compound; space group; system; theory; V/N [Å3/atom]
TaNb2Ru3; P4/mmm; -1.2% biaxial strain in the (100) plane; PBE; 15.8
ordered W0.25Mo0.75N; Fmm2; [010] axis strained uniaxially by +0.8%; PBEsol; 10.0